Calculated properties

Within Boltzmann equation in r2SCAN, with Y's mass set to 175, scheelite-type yttrium vanadate (temperature: 300, grain: 20, mass of: Y, mass: 175.0) is found to have an average lattice thermal conductivity at 300 K (BTE, r2SCAN) with the atomic mass of one element changed of 6.35 W m⁻¹ K⁻¹, a maximum directional κL at 300 K from the r2SCAN phonon Boltzmann transport equation with one element's mass modified of 6.75 W m⁻¹ K⁻¹, a lattice thermal conductivity along the least conductive direction at 300 K (BTE, r2SCAN, one element's atomic mass modified) of 5.55 W m⁻¹ K⁻¹, a r2SCAN-BTE phonon thermal conductivity anisotropy factor (highest/lowest direction) at 300 K after changing the atomic mass of one element of 1.22, an isotopically pure average lattice thermal conductivity at 300 K (r2SCAN, BTE, one element's mass changed) of 6.36 W m⁻¹ K⁻¹ and a mean phonon Γ/ω at 300 K (r2SCAN BTE, atomic mass of one species altered) of 1.68 %.
bismuth arsenide in #160 was studied in r2SCAN+rVV10, where its mean atomic volume equals 27.9 Å³/atom.
Within r2SCAN+U+rVV10, ZrGeO3 in R-3 is found to have a bulk modulus B of 43 GPa.
Within r2SCAN+U, ReMnF6 in #148 is found to have a density of 5.20 g/cm3 and an E_hull (compound itself excluded from the hull) of -51 meV atom⁻¹.
Within r2SCAN meta-GGA, CaGe3 in I4/mmm is found to have a shear modulus of elasticity of 35 GPa and a tensile modulus of 86 GPa.
Within Boltzmann equation in r2SCAN, VSnO4 in #109 (temperature: 300) is found to have an average phonon broadening relative to mode frequency at 300 K from the BTE with the r2SCAN functional of 7.38 % and an off-diagonal share of the lattice thermal conductivity at 300 K from r2SCAN Boltzmann transport of 30.11 %.
Within PBEsol with the coupling to phonons, Hf2ScN3 in #164 is found to have a linear specific heat coefficient of 5.39 mJ/(mol K²).
Within r2SCAN meta-GGA, the (100) surface plane of SnPtS in #198 is found to have a specific surface energy of 0.93 J/m^2.
Within r2SCAN meta-GGA, manganese(IV) selenite in #14 is found to have a fully quasi-harmonic mean linear thermal expansivity at T = 300 K computed with r2SCAN of 9.5 ppm/K and a r²SCAN fraction of the positive part of CTE(300 K) compensated by modes with γi < 0 of 3 %.
Within r2SCAN+rVV10, the (10-10) surface plane of Ga7Te10 in #155 is found to have a specific surface energy of 0.38 J/m^2.
SrNb6O16 in Amm2 was studied in r2SCANh, where its computed band gap Eg equals 3.02 eV.
Within r2SCAN meta-GGA, Sn2Sc6O in #164 is found to have a mean imaginary relative permittivity ε″ due to interband transitions in the 800–2500 nm range of 20.9, an average C_abs/V of a small sphere in water (λ = 700–1350 nm) of 7.0 μm² per μm³ and an average C_abs/V of a small sphere in water (λ = 400–700 nm) of 16.4 μm² per μm³.
The (211) surface plane of Cr3Si-type Nb3Si was studied in r2SCAN meta-GGA, where its WF equals 3.78 eV.
Within r2SCAN, at 300 K with vibrations, Ti3AlN2 in #194 is found to have a r2SCAN volume at 300 K including vibrational effects of 11.97 Å³/atom.
Sc6ZnS4 in #12 was studied in r2SCAN meta-GGA, where its mean atomic volume equals 19.2 Å³/atom.
CaGeTe2 in #6 was studied in HSE06, with r2SCAN's spin-orbit correction, where its computed energy gap of the photodiode's absorbing layer equals 1.15 eV.
Within HSE06 hybrid DFT, Mg2SiSe4 in #62 (temperature: 300) is found to have a c-axis lattice thermal conductivity at 300 K from the Boltzmann transport equation with HSE06 of 3.75 W m⁻¹ K⁻¹.
Dy4MgS7 in C2/m was studied in HSE06 hybrid DFT (remark: 4f levels left out), where its computed minimum direct band gap equals 1.99 eV.
chromium gallium carbide MAX phase was studied in PBEsol, quasi-harmonic to first order, where its average linear thermal expansion coefficient at 300 K (PBEsol) equals 9.0 ppm/K, its PBEsol mean coefficient of linear thermal expansion (CLTE) between 300 and 1000 K equals 10.5 ppm/K, its PBEsol Grüneisen parameter γ at 300 K equals 1.65 and its isochoric thermal pressure coefficient at 300 K calculated with the PBEsol functional equals 5.12 MPa/K.
Within HSE06, on the structure from r2SCAN+U, Li2CrCO7P in #4 is found to have an ε_inf of 2.77.
Within r2SCAN meta-GGA, GaCu3 in #139 is found to have a bulk modulus B of 149 GPa.
sylvanite AuAgTe4 was studied in r2SCAN+rVV10, where its width of the photon-energy interval showing hyperbolic behaviour equals 0.00 eV, its C* equals 5, its perceptual lightness L* equals 79.4, its a* equals -3, its b* equals 4 and its integrated solar absorptance A_sol of an optically flat surface equals 45 %.
Within r2SCAN meta-GGA, the (100) surface plane of FeSi3 in #11 (non-spin-polarized) is found to have a specific surface energy of 1.58 J/m^2.
GaCd2CuTe4 in #121 was studied in derived from AMSET without the carriers' screening of phonons (r2SCAN's bands fitted to HSE06's, with spin-orbit coupling), and from the phonons' Boltzmann equation (r2SCAN), where its ZT_max (p-type, T = 600 K, κph scaled from 300 K) equals 0.387.
GaAg2BSe4 in #82 was studied in r2SCAN+rVV10, where its magnetization M equals 0.00 Bohr magnetons per atom.
Al2FeSe4 in #164 was studied in r2SCAN+rVV10, where its bulk modulus B equals 38 GPa.
Within perturbation theory (r2SCAN), SnGa4Sb2Te in #121 is found to have a clamped-ion permittivity ε∞ used for AMSET transport calculations of 16.1.
InMg3Ca4 in #166 was studied in r2SCAN meta-GGA, where its mean atomic volume equals 30.2 Å³/atom.
The (110) surface plane of B2 RhSc was studied in r2SCAN meta-GGA, where its specific surface energy equals 1.83 J/m^2.
Within r2SCAN+U, V5O12 in #14 (remark: without LO-TO splitting) is found to have a highest optical phonon frequency at Γ of 1023 cm^-1.
Within r2SCAN meta-GGA, ZnK2O2 in #72 is found to have a magnetization M of 0.00 Bohr magnetons per atom.
Within r2SCAN+rVV10, ordered Sn0.5Ge0.5O2 in #109 is found to have a formation enthalpy of -1.88 eV atom⁻¹.